Simulation summary

Nb substituting for Si in fluorite-type CoSi2 [Fm-3m] (1 in 16) was studied in HSE, where its ΔE_sub equals 0.63 eV.
Copper replacing aluminum (Cu_Al) in WAl12 [Im-3] (1 out of 48) was studied in PET-OMat-S (machine-learned potential), where its ΔE_sub equals 0.41 eV.
Within r2SCAN+D3(BJ)-ATM, yttrium replacing hafnium (Y_Hf) in HfZr3STe7 [P3m1] (1 out of 4) is found to have a ΔE_sub of -0.80 eV.
Within DFT-LDA, oxygen replacing fluorine (O_F) in SrY2F8 [P4/mmm] (1 out of 24) (remark: doubtful: it includes the strain energy of another functional's geometry) is found to have a ΔE_sub of 4.18 eV.
Tungsten replacing hafnium (W_Hf) in Hf2AlGe4 [P-4m2] (1 out of 8) was studied in optB88-vdW (remark: doubtful: it includes the strain energy of another functional's geometry), where its ΔE_sub equals 2.34 eV.
Within PET-OMAD-S (machine-learned potential), zirconium replacing yttrium (Zr_Y) in YScPt [P31m] (1 out of 9) is found to have a ΔE_sub of 0.51 eV.
Within MACE-MPA-0 (machine-learned potential), germanium replacing antimony (Ge_Sb) (site 3 of 3) in Ga7As2Sb5 [I-4m2] (1 out of 10) is found to have a ΔE_sub of 0.44 eV.
Within MACE-MPA-0 (machine-learned potential), strontium replacing barium (Sr_Ba) in BaCa3Ir [R-3m] (1 out of 7) is found to have a ΔE_sub of -0.06 eV.
Se substituting for Si (site 2 of 2) in coesite (SiO2) [C2/c] (1 in 8) was studied in GGA-PBEsol, where its ΔE_sub equals 8.14 eV.
Titanium replacing indium (Ti_In) in α′-Ag3In (1 out of 8) was studied in HSE, where its ΔE_sub equals 1.04 eV.
Within MS2, mercury replacing indium (Hg_In) in chalcopyrite AIS (1 out of 10) (remark: doubtful: it includes the strain energy of another functional's geometry) is found to have a ΔE_sub of 2.03 eV.
Within HSE, gallium replacing zinc (Ga_Zn) in stannite-type CZGSe (1 out of 4) (remark: doubtful: it includes the strain energy of another functional's geometry) is found to have a ΔE_sub of 1.03 eV.
Antimony replacing sulfur (Sb_S) (5-fold site) in BaLaAgS3 [Cmcm] (1 out of 18) was studied in GGA-PBEsol, where its ΔE_sub equals 2.93 eV.
Within MS-PBEl, palladium replacing copper (Pd_Cu) (next to 5 Al, 2 Cu and 3 Pt) in Pt2Cu3Al4 [P2/m] (1 out of 12) (remark: doubtful: it includes the strain energy of another functional's geometry) is found to have a ΔE_sub of -1.19 eV.
Within HSE, lead replacing bismuth (Pb_Bi) in Pd5BiSe [P4/mmm] (1 out of 4) (remark: doubtful: it includes the strain energy of another functional's geometry) is found to have a ΔE_sub of -0.17 eV.
Within r²SCAN, P substituting for As in SC16 GaAs [Pa-3] (1 in 16) is found to have a ΔE_sub of -0.04 eV.
Within BEEF-vdW, silver replacing cadmium (Ag_Cd) in Cs4CdZnPb2 [C2/m] (1 out of 4) (remark: doubtful: it includes the strain energy of another functional's geometry) is found to have a ΔE_sub of 0.51 eV.
Lead replacing gallium (Pb_Ga) in Sr6RhGa2 [P31m] (1 out of 6) was studied in GGA-PBEsol, where its ΔE_sub equals -0.73 eV.
Silicon replacing phosphorus (Si_P) in InGaPSb [P3m1] (1 out of 9) was studied in r²SCAN, where its ΔE_sub equals 1.39 eV.
Within r²SCAN, arsenic replacing sulfur (As_S) (next to 1 Cr, 2 Ga and 1 Mg) in MgCrGaS4 [Imma] (1 out of 16) is found to have a ΔE_sub of 2.56 eV.
Within r2SCAN+D3(BJ)-ATM, antimony replacing phosphorus (Sb_P) (site 2 of 3) in GaAlNP [Cm] (1 out of 9) is found to have a ΔE_sub of 2.78 eV.
Mercury replacing indium (Hg_In) (site 1 of 2) in In2PbBr6 [R3] (1 out of 8) was studied in r²SCAN, where its ΔE_sub equals 2.54 eV.
Within rMS-RPBEl, Zn substituting for Cu in Au5CuBi [P4/mmm] (1 in 4) (remark: doubtful: it includes the strain energy of another functional's geometry) is found to have a ΔE_sub of -0.42 eV.
Within r²SCAN, vanadium replacing zirconium (12-fold site) in Zr5Te4 [I4/m] (1 out of 15) is found to have a ΔE_sub of 1.13 eV.